We ran HSE06 hybrid DFT on ScTi₂Co₃ (space group P4/mmm) and found that its density of states N(E) averaged over approximately EF ± 0.4 eV is 0.337 states/eV per atom.

When La₆Al₂CO (space group Fm-3m) is calculated with DFT-LDA, the density of states N(E) averaged over approximately EF ± 0.4 eV is 0.607 states/eV per atom, the G_Hill is 42.26 GPa, the Young's modulus (Voigt–Reuss–Hill average) is 106.0 GPa, the highest Γ-point phonon frequency of the simulation cell is 405.1 cm-1, the Poisson's ratio (Hill) is 0.254 and the vL (polycrystal) is 4.614 km s⁻¹.